First-principles data

Q: What does DFT-PBEsol give for orthorhombic B5N3AsP (Amm2) (remark: doubtful: the cell and its end members may not have kept one structure)?
A: The energy of mixing from B5N3P2 and B5N3As2 in the Cm structure is 13.80 meV/atom.